{"formula": "(0 0 1)-oriented NaCl-type InP surface", "case": "16.4 Å thin film", "xc": "PBEsol", "γ_surf [J m⁻²]": 0.5, "experiment": "InP (F-43m): surface energy = 0.86 J/m² ((110) face, fracture surface energy)"}
{"formula": "(11-20)-oriented wurtzite InSb surface", "case": "4.7 Å thin film", "xc": "SevenNet-0 (machine-learned potential)", "γ_surf [J m⁻²]": 0.3}
{"formula": "NbMnP", "sg": "Pnma", "xc": "r2SCAN", "magnetic moment per atom [μB per atom]": 0.7}
{"formula": "(11-20)-oriented ordered Mg₀.₅Cd₀.₅Te surface", "sg": "R3m, no. 160", "case": "11.4 Å thin film", "xc": "HSE06@PBE", "valence band maximum below the vacuum level [eV]": 5.9}
{"formula": "ordered In₀.₅Ga₀.₅Se", "sg": "Cm, no. 8", "case": "nanosheet, N = 2 layers", "xc": "LDA", "harmonic average of the effective mass of holes over crystal directions [m0]": 2.188}
{"formula": "HfSTe", "case": "Bi substituting for Te in a sheet, 14.3% Bi", "xc": "LDA", "electronic DOS in a window of about ±0.4 eV centered on the Fermi energy [states/eV per atom]": 0.309}
{"formula": "ReMoW2S8", "case": "neutral S vacancy (next to 1 Mo, 1 Re and 1 W) in a sheet, 36-atom cell", "xc": "PBEsol", "height difference Δz between the highest and lowest atoms [angstrom]": 3.191, "average displacement of first-nearest-neighbor atoms away from the defect site [angstrom]": -0.013, "greatest distance moved by any host atom [angstrom]": 0.186}
{"formula": "(1 0 0)-oriented ordered Mg₀.₅Zn₀.₅O surface", "sg": "Pmn2₁, no. 31", "case": "9.8 Å thin film", "xc": "PBEsol", "γ_surf [J m⁻²]": 1.2}